Calculated properties

When an antiparallel bilayer of WS2 on MoS2 in AbA BaB stacking (sites lettered from the bottom, anions in capitals, strained to a common lattice, doped by two symmetric gates, carriers at 300 K, atoms held fixed, steps are vacuum above minus below, each extrapolated to the plane midway between the outermost atoms) is calculated with LDA (remark: the same calculation in r2SCAN+rVV10 missed its lab check), the electrostatic potential difference across the stack at a hole concentration of 3×10¹³ cm⁻² is 65.5 mV, the electrostatic potential difference across the stack at a hole concentration of 1×10¹³ cm⁻² is 49.9 mV, the electrostatic potential difference across the stack at a hole concentration of 0.3×10¹³ cm⁻² is 43.7 mV, the potential step ΔV at zero doping is 41.0 mV, the electrostatic potential difference across the stack at an electron concentration of 0.3×10¹³ cm⁻² is 50.5 mV and the electrostatic potential difference across the stack at an electron concentration of 1×10¹³ cm⁻² is 70.6 mV.
When the aqueous cleavage of the Si-O bond of Si(OH)3-OSiH3 (a cluster model of SiO2) by HCl (3 further explicit waters, etchant at 1 mol/L, its parts already together, associative path) is calculated with ωB97M-V/C-PCM//B3LYP-D4 (remark: this method missed its lab check), the overall free-energy barrier ΔG‡ (25 °C, largest climb from the reactants or any earlier minimum) is 84.4 kJ mol⁻¹ and the log10 of the per-bond transition state theory rate in s⁻¹ at 25 °C with 1 M preformed etchant complex is -2.0.
We ran LC-ωPBE-D3(BJ)/SMD//B3LYP-D4 on the aqueous cleavage of the Si-Si bond of Si(SiH3)(OH)2-SiH3 (a cluster model of silicon) by NH3 (3 further explicit waters, etchant at 1 mol/L, associative path) (remark: this method missed its lab check; the change with temperature is unreliable) and found that its log10 k (Eyring, per bond, k in s⁻¹, 80 °C, 1 M etchant) is -4.1.
When GaMe3 adsorbed on Si(111), with one CH3 on each top Si atom (coverage 0.87 per nm², intact) is calculated with RPBE-D3//r2SCAN+rVV10 (remark: not checked against measurements), the adsorption energy E_ads (negative = exothermic) is -0.39 eV.